Computed values

| Crystal | System | Method | Remark | Ferroelectric modulation of the electron barrier height (polarisation away from minus towards the electrode) [eV] |
|---|---|---|---|---|
| (001)-oriented polar orthorhombic Hf0.5Zr0.5O2 (space group Pca2_1) between short-circuited (110)-oriented tungsten electrodes | 8 cation planes thick, ordered alloy, bcc W strained to fit the film, single domain, polarization counted from cubic fluorite, with Sn in place of all the outermost cations at its top interface, at the top electrode | LDA on r2SCAN+rVV10 geometries | the same calculation in r2SCAN+rVV10 missed its lab check; an interface reacted; includes any change in the interface's bonding | -0.10 |
| short-circuited TiN(111)/Pca2_1-Hf0.5Zr0.5O2(001)/TiN(111) heterostructure with each electrode terminated by its Ti plane | 8 cation planes thick, ordered alloy, rock-salt TiN strained to fit the film, abrupt single-domain model, polarization counted from cubic fluorite, with Zr in place of all the outermost cations at its top interface, at the top electrode | r2SCAN+rVV10 | this method missed its lab check; electrons in the film probably pin an interface's barrier; includes any change in the interface's bonding | 0.63 |